First-principles data

Ag2As2K3Na (space group Pm)
functional: r2SCAN+rVV10 shifted to the HSE06 gap
direct absorption at 589 nm: 5.7 per μm

C24H20FeN10O2 (space group P-1)
functional: r2SCAN+rVV10 shifted to the HSE06 gap
direct absorption at 589 nm: 26 per μm